Relaxed structures from a DFT study of a Si vacancy near the interface of HfO2 on Si(001)

They can include metastable forms and reference structures, such as a clean host or a free molecule. Learned potentials proposed many of the starting structures, and made any amorphous part.

A periodic cell (H4Hf39O90Si103, charge -4), relaxed in r2SCAN:
236
Lattice="10.8885 0 0 0 10.8885 0 -0.3885 -0.5417 31.6355" pbc="T T T"
O 1.433 9.361 0.112
O 1.199 4.142 0.246
Si 7.677 8.472 0.412
Si 0.192 10.414 0.433
Si 5.285 10.717 0.421
Si 2.406 3.065 0.587
Si 7.343 3.147 0.724
Si 10.865 5.154 0.696
Si 2.422 8.205 0.738
Si 5.822 5.038 0.764
Si 1.21 1.295 1.704
Si 6.542 1.227 1.79
Si 9.29 9.688 1.753
Si 9.27 3.948 1.906
Si 3.954 4.151 1.946
Si 6.717 6.864 1.922
Si 3.951 9.49 1.944
Si 1.104 6.754 1.996
Si 2.538 0.007 3.199
Si 10.585 2.444 3.192
Si 5.215 2.609 3.194
Si 10.561 8.209 3.16
Si 8.051 5.448 3.277
Si 2.56 5.454 3.312
Si 5.414 8.261 3.332
Si 9.082 0.909 4.349
Si 1.12 3.963 4.486
Si 6.628 3.996 4.537
Si 1.134 9.5 4.529
Si 6.889 9.815 4.45
Si 3.887 1.313 4.624
Si 3.967 6.83 4.596
Si 9.356 6.827 4.638
Si 8.022 2.552 5.804
Si 5.309 -0.073 5.902
Si 10.633 -0.04 5.875
Si 2.497 2.686 5.925
Si 5.278 5.387 5.922
Si 10.73 5.382 5.899
Si 2.529 8.146 5.906
Si 7.94 8.225 5.898
Si 9.327 3.989 7.198
Si 1.131 1.3 7.252
Si 6.623 1.323 7.277
Si 3.891 4.039 7.289
Si 1.196 6.749 7.283
Si 6.643 6.793 7.252
Si 3.903 9.499 7.261
Si 9.353 9.473 7.308
Si 2.527 -0.038 8.603
Si 10.692 2.685 8.616
Si 8.008 5.398 8.571
Si 5.249 8.117 8.622
Si 7.981 -0.044 8.657
Si 5.266 2.675 8.652
Si 2.551 5.403 8.674
Si 10.709 8.107 8.657
Si 3.871 1.305 9.998
Si 9.352 1.336 10.005
Si 1.165 4.024 10.02
Si 6.65 4.077 9.967
Si 9.35 6.722 10.008
Si 3.93 6.766 10.033
Si 1.205 9.484 9.991
Si 6.593 9.472 10.012
Si 10.745 -0.024 11.337
Si 8.007 2.74 11.339
Si 7.946 8.066 11.347
Si 5.215 -0.05 11.373
Si 2.531 2.659 11.386
Si 5.302 5.386 11.376
Si 10.721 5.393 11.403
Si 2.559 8.135 11.369
Si 6.569 1.417 12.621
Si 9.344 9.476 12.587
Si 3.934 4.009 12.721
Si 1.247 6.747 12.737
Si 1.184 1.309 12.796
Si 9.363 4.044 12.796
Si 6.624 6.718 12.807
Si 3.88 9.473 12.796
Si 7.98 0.036 13.784
Si 10.686 8.133 13.936
Si 5.263 2.676 14.121
Si 2.654 5.392 14.084
Si 5.221 8.072 14.139
Si 2.533 -0.041 14.189
Si -0.127 2.714 14.17
Si 7.997 5.362 14.199
Si 6.677 9.598 15.146
Si 9.227 1.306 15.292
Si 9.477 6.763 15.403
Si 1.101 9.409 15.417
Si 1.318 4.089 15.521
Si 3.96 1.29 15.571
Si 6.585 4.009 15.594
Si 3.929 6.699 15.635
Si 8.121 8.345 16.4
Si 10.321 10.596 16.534
Si 1.985 7.609 16.626
Si 5.557 -0.021 16.737
Si 0.343 5.869 16.698
Si 7.673 2.281 16.758
Si 2.92 2.962 16.881
Si 5.151 5.19 17.093
O 9.177 9.485 17.207
O 6.63 1.104 17.341
O 7.013 7.643 17.334
O 4.042 4.005 17.604
H 8.377 2.834 17.946
O 10.601 0.415 18.015
H 2.194 8.061 18.024
O 5.02 9.882 17.974
O -0.027 5.421 18.222
O 2.356 2.333 18.296
O 5.749 5.751 18.529
Hf 5.984 8.001 19.003
Hf 9.229 10.23 19.293
Hf 0.995 1.398 19.443
O 7.712 8.99 19.417
O 3.919 7.898 19.593
O 1.684 10.302 19.553
Hf 3.693 10.007 19.703
O 10.577 2.844 19.782
O 8.088 0.897 19.886
O 4.328 1.078 19.932
O 8.59 6.16 19.873
Hf 10.127 4.868 19.962
O 5.969 3.022 20.056
Hf 3.928 3.186 20.179
O 10.106 8.758 20.329
Hf 6.831 4.972 20.44
O 2.479 4.584 20.484
O 8.506 3.782 20.645
O 5.492 9.754 20.642
O 6.516 7.136 20.731
O 10.489 0.386 20.78
Hf 6.247 0.922 20.779
O 4.816 5.082 21.05
O 2.08 1.988 21.06
Hf 3.351 6.64 21.152
Hf 8.367 7.862 21.186
Hf 9.221 2.019 21.375
Hf 0.867 9.602 21.486
O 0.347 5.295 21.552
O 1.529 7.665 21.584
O 2.963 10.084 21.64
O 7.634 9.906 21.904
O 7.336 1.945 22.192
O 4.023 2.921 22.229
Hf 1.678 3.831 22.289
O 4.438 7.685 22.347
O 9.152 6.386 22.445
O 6.91 4.984 22.491
O 5.249 0.513 22.643
O -0.22 2.843 22.557
Hf 3.202 0.894 22.743
Hf 5.702 9.151 22.78
O 10.218 8.77 22.894
O 3.04 5.452 22.95
Hf 0.179 6.783 23.021
O 1.094 -0.197 23.247
Hf 5.027 4.56 23.229
O 7.416 7.978 23.256
O 9.235 0.783 23.424
O 2.046 2.291 23.687
Hf 8.63 9.769 23.739
Hf 7.852 6.02 24.049
Hf 0.217 1.513 24.104
Hf 6.813 1.512 24.119
O 0.872 5.059 24.079
O 6.001 3.262 24.349
O 1.672 7.741 24.346
O 6.675 10.38 24.422
O 3.329 -0.213 24.484
O 5.754 6.009 24.539
O 4.986 8.616 24.778
O 9.954 6.675 24.861
Hf 2.632 6.002 24.994
O 3.696 4.256 25.129
O 8.56 4.44 25.258
Hf 1.666 9.596 25.27
O 5.152 1.372 25.629
O 0.266 2.892 25.555
O 8.826 9.638 25.727
O 0.747 0.438 25.792
O 8 1.532 25.796
Hf 10.543 4.841 25.814
O 7.676 7.074 25.854
Hf 4.777 10.305 25.93
Hf 5.706 7.291 26.136
Hf 4.397 3.01 26.475
O 3.699 6.855 26.497
O 1.445 5.7 26.59
Hf 9.439 7.803 26.599
O 0.343 8.76 26.664
O 3.044 9.527 26.768
Hf 7.839 3.284 26.922
O 5.985 4.169 26.92
O 6.208 9.206 27.08
Hf 8.011 -0.144 27.373
Hf 0.501 1.85 27.383
O 2.532 2.705 27.38
O 9.825 3.427 27.388
O 9.919 6.034 27.545
O 9.823 0.544 27.877
O 4.511 0.315 27.97
O 7.104 1.679 28.074
O 6.153 6.734 28.148
Hf 2.484 6.731 28.206
O 8.943 8.942 28.224
O 1.45 0.251 28.538
O 3.749 5.242 28.654
Hf -0.067 9.758 28.734
O 4.771 2.928 28.806
O 7.867 4.324 28.772
Hf 3.106 9.951 28.848
Hf 5.902 4.885 28.935
O 1.583 8.49 28.973
O 0.568 2.999 29.112
Hf 10.178 4.671 29.071
O 4.187 8.24 29.077
O 6.917 -0.483 29.227
Hf 2.541 3.623 29.216
O 1.284 5.403 29.218
Hf 6.23 8.464 29.28
Hf 5.649 1.148 29.377
O 4.31 -0.229 30.513
O 7.483 7.427 30.485
O 10.265 10.253 30.536
O 2.792 2.408 30.769
H 7.16 2.386 30.831
O 5.369 4.931 30.818
O 9.8 5.119 30.935
H 2.706 6.964 31.229
O 5.966 8.962 31.497

A periodic cell (H4Hf39O90Si103, charge -4), relaxed in r2SCAN:
236
Lattice="10.8885 0 0 0 10.8885 0 -0.3885 -0.5417 31.6355" pbc="T T T"
O 1.661 9.469 0.044
O 6.768 9.605 0.021
O 1.447 4.23 0.174
Si 7.896 8.339 0.418
Si 0.308 10.37 0.41
Si 2.516 3.003 0.581
Si 0.204 5.25 0.646
Si 2.684 8.346 0.688
Si 6.028 4.896 0.825
Si 5.957 10.841 0.822
Si 7.669 3.101 0.972
Si 1.273 1.304 1.7
Si 9.482 9.49 1.696
Si 1.386 6.814 1.934
Si 6.808 6.823 1.932
Si 4.192 9.625 1.943
Si 4.163 3.966 1.963
Si 9.518 4.134 1.962
Si 7.242 1.217 2.483
Si 10.763 8.147 3.149
Si 2.669 0.061 3.194
Si 10.789 2.618 3.188
Si 2.74 5.391 3.253
Si 8.175 5.519 3.334
Si 5.428 8.179 3.327
Si 5.463 2.581 3.398
Si 9.097 1.347 4.271
Si 6.828 9.703 4.45
Si 1.266 4.041 4.537
Si 1.205 9.562 4.492
Si 6.694 4.16 4.643
Si 3.977 6.841 4.615
Si 3.966 1.339 4.694
Si 9.475 6.887 4.675
Si 10.559 -0.004 5.739
Si 5.34 -0.098 5.94
Si 8.031 2.718 5.913
Si 10.809 5.427 5.935
Si 2.549 8.197 5.918
Si 7.992 8.245 5.91
Si 2.568 2.719 5.975
Si 5.298 5.484 5.995
Si 1.091 1.337 7.196
Si 6.653 1.342 7.291
Si 3.939 4.083 7.342
Si 9.407 4.072 7.275
Si 1.243 6.801 7.321
Si 6.689 6.851 7.304
Si 3.923 9.515 7.305
Si 9.366 9.538 7.293
Si 2.496 -0.012 8.583
Si 8.04 5.447 8.622
Si 8.012 0 8.681
Si 5.3 2.696 8.676
Si 10.73 2.711 8.651
Si 2.588 5.446 8.713
Si 5.28 8.158 8.672
Si 10.73 8.164 8.657
Si 3.858 1.333 9.987
Si 9.373 1.371 10.036
Si 1.197 4.061 10.047
Si 6.681 4.101 9.993
Si 9.375 6.782 10.034
Si 1.212 9.522 10.014
Si 6.618 9.522 10.044
Si 3.962 6.797 10.075
Si -0.136 0.006 11.36
Si 5.208 -0.012 11.372
Si 2.55 2.687 11.404
Si 8.024 2.767 11.366
Si 5.327 5.404 11.401
Si 10.743 5.432 11.416
Si 7.961 8.11 11.37
Si 2.569 8.164 11.385
Si 6.559 1.451 12.631
Si 9.354 9.509 12.618
Si 3.958 4.025 12.741
Si 1.195 1.338 12.811
Si 9.379 4.079 12.81
Si 6.645 6.743 12.824
Si 1.271 6.767 12.764
Si 3.885 9.504 12.809
Si 7.967 0.062 13.772
Si 10.695 8.15 13.93
Si 5.266 2.691 14.137
Si 2.673 5.404 14.085
Si 5.225 8.088 14.137
Si 2.534 -0.017 14.194
Si -0.121 2.739 14.178
Si 8.009 5.385 14.208
Si 6.666 9.629 15.138
Si 9.206 1.331 15.28
Si 9.489 6.789 15.398
Si 1.095 9.432 15.409
Si 1.328 4.117 15.526
Si 3.957 1.304 15.583
Si 6.59 4.023 15.598
Si 3.94 6.706 15.636
Si 8.113 8.36 16.361
Si 10.305 -0.277 16.489
Si 1.995 7.633 16.596
Si 5.551 -0.007 16.727
Si 0.356 5.905 16.673
Si 7.663 2.291 16.75
Si 2.918 2.982 16.875
Si 5.151 5.195 17.077
O 9.165 9.499 17.187
O 7.017 7.654 17.318
O 6.616 1.119 17.35
O 4.046 4.013 17.629
H 8.374 2.84 17.937
O 10.588 0.429 17.985
H 2.226 8.116 17.982
O 5.013 9.883 17.973
O -0.039 5.439 18.196
O 2.362 2.357 18.313
O 5.756 5.759 18.52
Hf 5.969 7.999 18.964
Hf 9.208 10.225 19.243
Hf 0.967 1.387 19.4
O 7.682 8.998 19.413
O 1.653 10.293 19.535
O 3.895 7.883 19.582
Hf 3.663 9.987 19.668
O 10.558 2.842 19.763
O 8.06 0.881 19.863
O 4.283 1.065 19.935
Hf 10.096 4.87 19.906
O 8.562 6.173 19.855
O 5.925 3.014 20.034
Hf 3.882 3.177 20.105
O 10.079 8.753 20.288
Hf 6.788 4.979 20.398
O 2.433 4.57 20.463
O 8.465 3.782 20.583
O 5.444 9.752 20.64
Hf 6.215 0.92 20.745
O 6.486 7.147 20.722
O 10.462 0.38 20.757
O 2.035 1.969 21.04
O 4.772 5.077 21.012
Hf 3.31 6.619 21.114
Hf 8.345 7.856 21.157
Hf 9.19 2.027 21.315
Hf 0.827 9.581 21.446
O 0.293 5.271 21.523
O 1.477 7.643 21.566
O 2.918 10.079 21.622
O 7.568 9.901 21.913
O 7.317 1.948 22.147
O 3.976 2.912 22.188
Hf 1.63 3.797 22.246
O 4.383 7.664 22.327
O 9.087 6.36 22.429
O -0.267 2.809 22.544
O 6.853 4.981 22.461
O 5.233 0.531 22.63
Hf 3.191 0.9 22.688
Hf 5.65 9.122 22.743
O 10.133 8.732 22.844
O 2.999 5.414 22.929
Hf 0.116 6.748 22.989
Hf 4.986 4.522 23.192
O 1.018 -0.284 23.265
O 7.356 7.966 23.265
O 9.164 0.764 23.443
O 1.999 2.245 23.652
Hf 8.581 9.739 23.717
O 0.812 5.024 24.043
Hf 7.768 6.011 24.021
Hf 0.175 1.469 24.077
Hf 6.799 1.5 24.06
O 5.994 3.236 24.296
O 1.616 7.694 24.327
O 3.304 -0.23 24.445
O 6.585 10.374 24.44
O 5.662 5.981 24.526
O 9.876 6.641 24.832
O 4.93 8.571 24.761
Hf 2.586 5.933 24.943
O 3.631 4.187 25.141
O 8.482 4.406 25.199
Hf 1.631 9.572 25.188
O 0.208 2.843 25.532
O 5.11 1.39 25.68
O 8.761 9.594 25.705
O 0.725 0.401 25.78
O 7.935 1.51 25.787
Hf 10.444 4.779 25.759
O 7.586 7.009 25.884
Hf 4.808 10.294 25.852
Hf 5.614 7.254 26.146
Hf 4.301 2.977 26.55
O 1.355 5.582 26.519
O 3.596 6.779 26.515
Hf 9.371 7.763 26.56
O 0.296 8.716 26.623
O 3.065 9.466 26.697
Hf 7.726 3.287 26.872
O 5.882 4.203 26.91
O 6.15 9.209 27.063
Hf 7.956 -0.122 27.33
O 9.72 3.365 27.337
Hf 0.423 1.811 27.368
O 2.422 2.689 27.441
O 9.86 5.982 27.502
O 9.787 0.464 27.861
O 4.439 0.348 28.091
O 7.126 1.728 28.086
Hf 2.226 6.538 28.11
O 5.933 6.789 28.205
O 8.879 8.872 28.214
O 1.388 0.186 28.514
Hf 3.036 9.876 28.643
O 7.79 4.367 28.732
Hf -0.124 9.686 28.694
O 4.722 2.954 28.786
O 3.593 5.234 28.789
Hf 5.787 4.893 28.945
O 1.6 8.362 28.865
Hf 9.981 4.595 29.041
O 0.415 2.906 29.132
O 6.958 -0.44 29.165
O 1.103 5.29 29.175
Hf 2.385 3.549 29.296
Hf 6.352 8.512 29.323
Hf 5.668 1.181 29.415
O 4.406 8.756 29.533
O 7.489 7.291 30.478
O 10.3 10.151 30.52
O 2.795 2.228 30.727
O 5.512 4.714 30.864
O 9.874 5.095 30.932
H 7.453 2.161 31.13
O 5.19 0.449 31.232
H 2.934 7.06 31.192

A periodic cell (H4Hf39O90Si103, charge -4), relaxed in r2SCAN:
236
Lattice="10.8885 0 0 0 10.8885 0 -0.3885 -0.5417 31.6355" pbc="T T T"
O 1.396 9.359 0.145
O 1.21 4.139 0.241
Si 7.662 8.326 0.346
Si 0.139 10.402 0.448
Si 5.365 10.685 0.42
Si 2.394 3.036 0.579
Si 7.355 3.191 0.655
Si 5.784 5.023 0.739
Si -0.004 5.162 0.694
Si 2.422 8.216 0.731
Si 6.686 1.244 1.743
Si 1.175 1.283 1.71
Si 9.232 9.478 1.663
Si 9.271 3.965 1.887
Si 3.964 4.091 1.946
Si 6.686 6.822 1.918
Si 3.972 9.489 1.929
Si 1.144 6.734 1.998
Si 10.566 8.161 3.148
Si 2.543 0.001 3.182
Si 10.56 2.46 3.193
Si 5.281 2.572 3.174
Si 2.578 5.415 3.311
Si 8.046 5.441 3.267
Si 5.411 8.23 3.328
Si 9.028 1.029 4.403
Si 6.965 9.744 4.394
Si 1.124 3.941 4.479
Si 6.626 4.007 4.54
Si 1.108 9.513 4.504
Si 3.923 1.29 4.597
Si 3.943 6.829 4.586
Si 9.368 6.794 4.636
Si 5.37 -0.094 5.851
Si 10.605 -0.015 5.852
Si 8.025 2.624 5.86
Si 2.519 2.664 5.904
Si 5.268 5.398 5.912
Si 10.747 5.368 5.898
Si 2.513 8.16 5.89
Si 7.957 8.193 5.895
Si 1.138 1.29 7.233
Si 9.344 4.022 7.235
Si 3.929 9.506 7.224
Si 6.628 1.322 7.267
Si 3.891 4.036 7.276
Si 1.199 6.753 7.276
Si 6.646 6.783 7.25
Si 9.356 9.474 7.291
Si 2.546 -0.04 8.581
Si 7.987 -0.044 8.646
Si 5.267 2.671 8.64
Si 10.711 2.681 8.611
Si 8.014 5.414 8.591
Si 5.253 8.12 8.607
Si 10.712 8.111 8.647
Si 2.555 5.403 8.663
Si 3.874 1.305 9.99
Si 9.362 1.333 9.995
Si 1.173 4.027 10.015
Si 6.655 4.072 9.961
Si 9.354 6.74 10.014
Si 3.936 6.765 10.02
Si 1.219 9.485 9.974
Si 6.597 9.476 10.001
Si -0.13 -0.024 11.325
Si 8.016 2.737 11.332
Si 7.948 8.081 11.349
Si 5.221 -0.047 11.365
Si 2.538 2.662 11.381
Si 5.307 5.387 11.368
Si 10.726 5.397 11.397
Si 2.566 8.136 11.359
Si 6.578 1.415 12.617
Si 9.354 9.486 12.584
Si 3.941 4.014 12.716
Si 1.252 6.752 12.729
Si 1.191 1.31 12.788
Si 9.367 4.047 12.789
Si 6.628 6.721 12.8
Si 3.885 9.475 12.788
Si 7.988 0.039 13.788
Si 10.692 8.138 13.934
Si 5.27 2.679 14.117
Si 2.658 5.396 14.08
Si 5.226 8.073 14.134
Si 2.54 -0.039 14.184
Si -0.122 2.717 14.163
Si 8.002 5.365 14.194
Si 6.682 9.598 15.145
Si 9.235 1.311 15.293
Si 9.48 6.766 15.399
Si 1.108 9.412 15.417
Si 1.321 4.091 15.516
Si 3.965 1.293 15.566
Si 6.591 4.013 15.592
Si 3.933 6.701 15.631
Si 8.125 8.347 16.403
Si 10.327 10.599 16.537
Si 1.991 7.61 16.626
Si 5.562 -0.017 16.736
Si 0.346 5.871 16.696
Si 7.68 2.287 16.759
Si 2.923 2.964 16.878
Si 5.154 5.193 17.092
O 9.182 9.487 17.207
O 6.636 1.109 17.337
O 7.015 7.646 17.335
O 4.046 4.007 17.598
H 8.38 2.839 17.949
O 10.602 0.419 18.016
H 2.198 8.057 18.025
O 5.023 9.888 17.973
O -0.024 5.424 18.219
O 2.354 2.335 18.291
O 5.748 5.756 18.528
Hf 5.986 8.006 19.004
Hf 9.229 10.237 19.296
Hf 0.997 1.404 19.445
O 7.713 8.996 19.415
O 3.921 7.906 19.592
O 1.686 10.308 19.555
Hf 3.696 10.015 19.706
O 10.579 2.85 19.782
O 8.088 0.905 19.887
O 4.331 1.085 19.93
O 8.591 6.165 19.872
Hf 10.127 4.873 19.962
O 5.972 3.028 20.059
Hf 3.93 3.192 20.185
O 10.107 8.765 20.329
Hf 6.833 4.978 20.443
O 2.48 4.589 20.483
O 8.508 3.788 20.647
O 5.495 9.762 20.643
O 6.518 7.141 20.73
O 10.49 0.392 20.78
Hf 6.249 0.929 20.783
O 4.817 5.087 21.05
O 2.081 1.994 21.06
Hf 3.353 6.647 21.153
Hf 8.368 7.871 21.188
Hf 9.222 2.024 21.378
O 0.347 5.303 21.55
Hf 0.868 9.609 21.488
O 1.53 7.671 21.583
O 2.966 10.091 21.643
O 7.64 9.911 21.901
O 7.338 1.95 22.197
O 4.024 2.925 22.23
Hf 1.676 3.838 22.288
O 4.441 7.691 22.345
O 9.151 6.392 22.445
O 6.911 4.987 22.491
O 5.247 0.518 22.646
O -0.221 2.85 22.559
Hf 3.201 0.901 22.749
Hf 5.704 9.16 22.78
O 3.038 5.458 22.949
O 10.219 8.776 22.892
Hf 0.179 6.791 23.021
O 1.095 -0.188 23.248
Hf 5.027 4.565 23.229
O 7.416 7.986 23.255
O 9.238 0.791 23.427
O 2.045 2.302 23.687
Hf 8.631 9.777 23.743
Hf 7.856 6.025 24.05
Hf 0.219 1.521 24.109
Hf 6.82 1.521 24.129
O 0.868 5.064 24.077
O 5.998 3.268 24.348
O 1.667 7.751 24.344
O 6.685 10.39 24.418
O 3.322 -0.19 24.497
O 5.754 6.018 24.53
O 4.977 8.645 24.767
O 9.953 6.68 24.86
Hf 2.626 6.007 24.991
O 3.699 4.268 25.134
O 8.56 4.446 25.264
Hf 1.665 9.603 25.278
O 5.161 1.385 25.648
O 0.269 2.898 25.561
O 8.833 9.645 25.73
O 0.743 0.443 25.796
O 8.005 1.541 25.802
Hf 10.542 4.846 25.816
O 7.676 7.088 25.847
Hf 4.77 10.322 25.942
Hf 5.7 7.305 26.113
Hf 4.4 3.026 26.488
O 3.687 6.886 26.478
O 1.443 5.706 26.588
Hf 9.44 7.809 26.599
O 0.347 8.763 26.671
O 3.039 9.548 26.78
Hf 7.842 3.29 26.937
O 5.993 4.174 26.931
O 6.204 9.216 27.072
Hf 8.014 -0.14 27.381
Hf 0.503 1.856 27.391
O 2.537 2.704 27.39
O 9.83 3.434 27.396
O 9.922 6.041 27.546
O 9.826 0.546 27.884
O 4.516 0.317 27.992
O 7.118 1.681 28.087
O 6.12 6.738 28.103
Hf 2.489 6.74 28.198
O 8.944 8.941 28.229
O 1.448 0.257 28.553
O 3.751 5.234 28.6
Hf -0.068 9.76 28.746
O 4.782 2.93 28.815
O 7.867 4.337 28.78
Hf 5.907 4.91 28.942
Hf 3.106 9.966 28.864
O 1.583 8.501 28.985
O 0.578 3.009 29.115
Hf 10.194 4.684 29.074
O 4.173 8.237 29.064
O 6.921 -0.49 29.226
Hf 2.555 3.626 29.223
O 1.3 5.41 29.222
Hf 6.207 8.457 29.252
Hf 5.666 1.153 29.395
O 7.38 7.275 30.409
O 4.347 -0.244 30.534
O 10.243 10.247 30.544
O 2.787 2.382 30.763
H 7.205 2.45 30.768
O 5.269 4.938 30.803
O 9.819 5.133 30.936
H 2.685 6.991 31.202
O 5.998 8.908 31.467

A periodic cell (H4Hf39O90Si103, charge -3, net moment 1 μB), relaxed in r2SCAN:
236
Lattice="10.8885 0 0 0 10.8885 0 -0.3885 -0.5417 31.6355" pbc="T T T"
O 1.66 9.47 0.046
O 6.775 9.609 0.019
O 1.449 4.23 0.17
Si 7.902 8.343 0.416
Si 0.308 10.372 0.412
Si 2.517 3.003 0.573
Si 0.208 5.25 0.642
Si 2.687 8.347 0.68
Si 6.024 4.906 0.82
Si 5.958 10.843 0.812
Si 7.67 3.118 0.951
Si 1.273 1.305 1.693
Si 9.483 9.494 1.701
Si 1.39 6.814 1.926
Si 6.811 6.826 1.927
Si 4.197 9.625 1.933
Si 4.161 3.968 1.954
Si 9.52 4.133 1.954
Si 7.243 1.245 2.449
Si 10.766 8.143 3.139
Si 2.671 0.06 3.18
Si 10.781 2.608 3.178
Si 2.74 5.39 3.243
Si 8.176 5.518 3.323
Si 5.437 8.184 3.319
Si 5.463 2.586 3.383
Si 9.079 1.33 4.249
Si 6.846 9.701 4.445
Si 1.264 4.034 4.519
Si 1.206 9.56 4.476
Si 6.694 4.16 4.629
Si 3.979 6.844 4.599
Si 3.972 1.335 4.677
Si 9.478 6.882 4.663
Si 10.554 -0.009 5.715
Si 5.346 -0.102 5.922
Si 8.028 2.712 5.892
Si 10.81 5.42 5.918
Si 2.549 8.196 5.9
Si 7.993 8.234 5.9
Si 2.569 2.714 5.954
Si 5.296 5.483 5.977
Si 1.089 1.332 7.169
Si 6.652 1.34 7.272
Si 3.937 4.079 7.319
Si 9.404 4.065 7.252
Si 1.243 6.798 7.299
Si 6.686 6.844 7.287
Si 3.923 9.515 7.283
Si 9.367 9.533 7.273
Si 2.494 -0.013 8.559
Si 10.73 2.707 8.626
Si 8.035 5.437 8.602
Si 5.278 8.155 8.649
Si 10.729 8.159 8.636
Si 8.013 -0.003 8.659
Si 5.297 2.693 8.656
Si 2.586 5.441 8.691
Si 3.856 1.331 9.966
Si 9.375 1.368 10.012
Si 1.194 4.056 10.023
Si 6.678 4.095 9.975
Si 3.96 6.794 10.05
Si 9.37 6.777 10.007
Si 1.211 9.52 9.989
Si 6.617 9.518 10.019
Si -0.135 0.003 11.343
Si 8.025 2.76 11.349
Si 5.209 -0.017 11.355
Si 2.547 2.685 11.387
Si 5.321 5.402 11.383
Si 10.733 5.426 11.395
Si 7.956 8.104 11.353
Si 2.568 8.164 11.365
Si 6.565 1.441 12.617
Si 9.352 9.506 12.596
Si 3.949 4.029 12.726
Si 1.257 6.772 12.735
Si 1.195 1.335 12.795
Si 9.374 4.074 12.793
Si 6.637 6.74 12.807
Si 3.884 9.5 12.79
Si 7.968 0.052 13.782
Si 10.69 8.151 13.936
Si 5.266 2.693 14.13
Si 2.657 5.409 14.082
Si 5.22 8.088 14.132
Si 2.536 -0.021 14.188
Si -0.126 2.735 14.168
Si 8.002 5.38 14.202
Si 6.668 9.613 15.144
Si 9.216 1.325 15.283
Si 9.476 6.781 15.4
Si 1.102 9.427 15.415
Si 1.317 4.107 15.52
Si 3.956 1.306 15.574
Si 6.589 4.024 15.599
Si 3.928 6.714 15.632
Si 8.107 8.351 16.392
Si 10.309 -0.281 16.518
Si 1.985 7.626 16.621
Si 5.546 -0.011 16.738
Si 0.342 5.888 16.691
Si 7.667 2.29 16.762
Si 2.91 2.974 16.884
Si 5.142 5.199 17.089
O 9.165 9.493 17.195
O 6.622 1.112 17.341
O 6.999 7.654 17.33
O 4.033 4.016 17.606
O 10.579 0.428 18.001
H 8.374 2.835 17.951
H 2.194 8.083 18.016
O 5.003 9.887 17.973
O -0.039 5.431 18.209
O 2.35 2.344 18.305
O 5.738 5.76 18.527
Hf 5.96 8 18.997
Hf 9.207 10.227 19.271
Hf 0.969 1.392 19.427
O 7.683 8.996 19.418
O 1.65 10.292 19.541
O 3.888 7.884 19.585
Hf 3.658 9.992 19.688
O 10.552 2.84 19.773
O 8.06 0.885 19.873
O 4.293 1.063 19.935
Hf 10.091 4.867 19.933
O 8.557 6.166 19.857
O 5.933 3.015 20.04
Hf 3.894 3.175 20.155
O 10.079 8.749 20.301
Hf 6.791 4.971 20.423
O 2.437 4.566 20.476
O 8.469 3.781 20.616
O 5.448 9.739 20.64
O 6.485 7.14 20.735
O 10.461 0.379 20.77
Hf 6.218 0.904 20.763
O 4.774 5.071 21.03
O 2.044 1.969 21.053
Hf 3.309 6.618 21.131
Hf 8.344 7.856 21.172
Hf 9.187 2.02 21.345
O 0.297 5.276 21.534
Hf 0.828 9.579 21.463
O 1.48 7.644 21.574
O 2.92 10.077 21.631
O 7.569 9.906 21.913
O 7.307 1.944 22.163
O 3.989 2.902 22.214
Hf 1.628 3.803 22.267
O 4.384 7.667 22.334
O 9.089 6.362 22.431
O 6.856 4.978 22.477
O 5.226 0.512 22.639
O -0.263 2.815 22.553
Hf 3.184 0.89 22.717
Hf 5.651 9.122 22.764
O 3.001 5.417 22.939
O 10.139 8.739 22.854
Hf 0.118 6.753 23.002
Hf 4.989 4.527 23.218
O 1.031 -0.273 23.269
O 7.363 7.972 23.268
O 9.174 0.767 23.432
O 2 2.252 23.665
Hf 8.583 9.747 23.727
Hf 7.774 6.014 24.034
Hf 0.177 1.473 24.091
Hf 6.79 1.503 24.082
O 0.814 5.027 24.05
O 6.001 3.247 24.323
O 1.617 7.699 24.333
O 6.595 10.375 24.45
O 3.302 -0.228 24.466
O 5.668 5.991 24.533
O 9.878 6.645 24.837
O 4.931 8.579 24.771
Hf 2.589 5.941 24.955
O 3.637 4.195 25.143
O 8.487 4.412 25.204
Hf 1.63 9.57 25.208
O 0.213 2.847 25.541
O 5.113 1.39 25.677
O 8.774 9.601 25.71
O 0.72 0.4 25.787
O 7.946 1.516 25.785
Hf 10.448 4.782 25.768
O 7.589 7.016 25.89
Hf 4.806 10.298 25.875
Hf 5.618 7.261 26.158
O 1.358 5.589 26.526
O 3.6 6.785 26.522
Hf 4.306 2.981 26.552
Hf 9.374 7.767 26.571
O 0.302 8.714 26.637
O 3.064 9.464 26.712
Hf 7.728 3.295 26.876
O 5.883 4.213 26.913
O 6.157 9.211 27.068
Hf 7.962 -0.117 27.334
O 9.722 3.369 27.342
Hf 0.426 1.816 27.378
O 2.426 2.695 27.441
O 9.862 5.985 27.507
O 9.789 0.47 27.87
O 4.443 0.348 28.083
O 7.122 1.732 28.079
Hf 2.228 6.546 28.119
O 5.937 6.796 28.211
O 8.88 8.877 28.219
O 1.39 0.192 28.522
O 7.791 4.371 28.735
Hf -0.122 9.691 28.702
Hf 3.037 9.881 28.659
O 4.723 2.958 28.785
O 3.595 5.24 28.791
Hf 5.788 4.9 28.945
O 1.605 8.369 28.879
Hf 9.983 4.599 29.046
O 0.42 2.912 29.135
O 6.963 -0.431 29.168
O 1.105 5.296 29.18
Hf 2.39 3.555 29.296
Hf 6.361 8.519 29.328
Hf 5.668 1.185 29.41
O 4.415 8.766 29.54
O 7.501 7.295 30.479
O 10.295 10.155 30.527
O 2.799 2.226 30.722
O 5.504 4.727 30.863
O 9.872 5.1 30.936
H 7.453 2.173 31.111
O 5.186 0.452 31.226
H 2.933 7.063 31.18
